the reaction Ti(N(CH3)2)4* → Ti(CH3NCH2)(N(CH3)2)3* + H* on Si-terminated C54-TiSi2(111) precovered with 8.8 Si per nm², 1.82 nm² cell | harmonic transition-state theory on optB88-vdW//rev-vdW-DF2 (remark: the same calculation in rev-vdW-DF2 missed its lab check on clean surfaces' barriers; the barrier may be far too high, as the path may not begin at the reactant's lowest pose; the search may have missed a lower arrangement of the layer; may be too fast, as any rise to the separated fragments isn't counted) | log₁₀ of the forward rate constant kf (s⁻¹) at 200 °C 2.8 | log₁₀ of the forward rate constant kf (s⁻¹) at 300 °C 4.8 | log₁₀ of the forward rate constant kf (s⁻¹) at 400 °C 6.2 | log10 of the reactive sticking coefficient at 300 °C -0.9